First-principles data

crystal	space group	theory	result
BaIn11Sn	No. 12	r²SCAN	maximum ρλ over the transport axes 15.2 ×10⁻¹⁶ Ω m²
Ni4InSe8	No. 216	HSE06	calculated energy gap for one spin direction 1.43 eV
SrPd4Sn6	No. 121	r²SCAN	nearest-neighbour bond length d(Pd–Sn) 2.60 Å; nearest-neighbour bond length d(Sr–Pd) 3.45 Å
Na8HfP4	Fd-3m	r²SCAN	mean atoms-in-molecules (AIM) basin volume for Na 11.0 Å3; mean atoms-in-molecules (AIM) basin volume for Hf 15.4 Å3; mean atoms-in-molecules (AIM) basin volume for P 51.7 Å3
MgNiRhGe	F-43m	r²SCAN	ε2 at 0.5 eV excluding the intraband (Drude) term 41; ε2 at 0.75 eV excluding the intraband (Drude) term 16; ε2 at 1 eV excluding the intraband (Drude) term 11; ε2 at 1.25 eV excluding the intraband (Drude) term 10; ε2 at 1.5 eV excluding the intraband (Drude) term 9.9; ε2 at 2 eV excluding the intraband (Drude) term 12
AgC4PN4F2	No. 57	r2SCAN shifted to the HSE06 gap	zero-frequency electronic refractive index 1.60; high-frequency dielectric constant 2.55; refractive index at a wavelength of 589 nm 1.62; static electronic birefringence 0.072; birefringence value (Δn) at λ = 589 nm 0.077; V-number 35
Cs3CrF6	No. 12	r2SCAN + SOC	magnetocrystalline anisotropy constant 0.0007 MJ/m³; magnetocrystalline anisotropy energy 0.0010 meV per magnetic atom; spin magnetisation 0.17 T
Ca2AgSbO6	P21/m	r²SCAN	avg. Bader charge (Ag) 1.16 e; avg. Bader charge (Ca) 1.61 e; avg. Bader charge (Sb) 3.03 e; avg. Bader charge (O) -1.24 e
BaNiCuZn	R3m	r²SCAN	avg. Bader charge (Ba) 1.14 e; avg. Bader charge (Ni) -0.57 e; avg. Bader charge (Cu) -0.44 e; avg. Bader charge (Zn) -0.13 e
Pb2V3O9	No. 1	r2SCAN+U	effective mass of electrons along the crystallographic b axis 1.4 m_0
Cr(SO4)2Br	No. 12	HSE06	calculated smallest valence-to-conduction band separation at the same k-point 0.31 eV
Ta3TeBr7	No. 8	HSE06	calculated Eg 1.46 eV